{"compound": "C7H13NO2S2", "space_group": "P21", "method": "HSE06", "computed band gap [eV]": 5.37}
{"compound": "TlMn(BO3)2", "space_group": "P-1", "method": "HSE06", "computed band gap [eV]": 3.03}
{"compound": "CoSb(PO4)2", "space_group": "P-1", "method": "HSE06", "computed band gap [eV]": 3.05}
{"compound": "Sr8Mn3N8", "space_group": "C2/m", "method": "HSE06", "computed band gap [eV]": 0.00}
{"compound": "Cs2TeO2F4", "space_group": "C2/m", "method": "HSE06", "computed band gap [eV]": 5.16}
{"compound": "Dy5Mn2O12", "space_group": "C2/m", "method": "HSE06", "remark": "4f levels left out", "computed band gap [eV]": 0.16}
{"compound": "KNaCuF6", "space_group": "P312", "method": "HSE06", "computed band gap [eV]": 2.06}
{"compound": "Mg3Ir2Ga7", "space_group": "C2/c", "method": "r2SCAN", "computed band gap [eV]": 0.00}
{"compound": "Cs4LaAc3Te8", "space_group": "R-3m", "method": "r2SCAN+rVV10", "computed band gap [eV]": 2.06}
{"compound": "Na2Ce2Cl7", "space_group": "Imm2", "method": "r2SCAN+U", "computed band gap [eV]": 0.41}
{"compound": "FrAlH4", "space_group": "I41/amd", "method": "HSE06", "computed band gap [eV]": 5.52}
{"compound": "SrAuSb", "space_group": "P-6m2", "method": "r2SCAN+rVV10", "computed band gap [eV]": 0.00}
{"compound": "Ba2Re6S11", "space_group": "R-3c", "method": "HSE06", "computed band gap [eV]": 2.06}
{"compound": "KTaWO6", "space_group": "Ima2", "method": "HSE06", "computed band gap [eV]": 4.76}
{"compound": "La4Pt6O19", "space_group": "I23", "method": "r2SCAN", "computed band gap [eV]": 0.00}
{"compound": "FeAuO", "space_group": "Cm", "method": "HSE06", "computed band gap [eV]": 0.00}